r2SCAN-L run on Rb4I3BrF4 in Amm2 (remark: doubtful: it includes the strain energy of another functional's geometry) finished: mixing enthalpy with respect to I4/mmm RbIF and I4/mmm RbBrF = -3.631 meV/atom